Computed values

- K3PSe3S (space group Cm): PBEsol+SOC hole effective mass (harmonic mean over directions) 2.464 m_0
- In2Al2P3Sb (space group Pmm2): rev-vdW-DF2 (remark: doubtful) hole effective mass (harmonic mean over directions) 0.315 m_0
- Na2SrPbI6 (space group R3): DFT-LDA hole effective mass (harmonic mean over directions) 1.679 m_0
- Cd4SbAs3Br4 (space group Cm): MS1 hole effective mass (harmonic mean over directions) 0.890 m_0
- MgSiPAs (space group I212121): GLLB-SC hole effective mass (harmonic mean over directions) 0.353 m_0
- Al3GaS4F4 (space group P3m1): rVV10 hole effective mass (harmonic mean over directions) 1.883 m_0, VRH shear modulus G 19.15 GPa, Hill Young's modulus EH 48.82 GPa, elastic tensor component C11 96.48 GPa, elastic tensor component C12 32.74 GPa, elastic tensor component C13 17.62 GPa
- Mg2Zn3Se5 (space group I-4m2): r²SCAN hole effective mass (harmonic mean over directions) 0.398 m_0
- Ba2HfPdO6 (space group Fm-3m): r²SCAN (remark: doubtful) hole effective mass (harmonic mean over directions) 2.753 m_0
- In3Al2P2As3 (space group R3m): GGA-PBEsol hole effective mass (harmonic mean over directions) 0.126 m_0
- YAlO3 (space group P3m1): WC hole effective mass (harmonic mean over directions) 1.328 m_0
- MgCd2HgSe4 (space group Pmm2): GGA-PBEsol (remark: doubtful) hole effective mass (harmonic mean over directions) 0.158 m_0
- ZnIn2S2Se2 (space group P1): r²SCAN hole effective mass (harmonic mean over directions) 0.392 m_0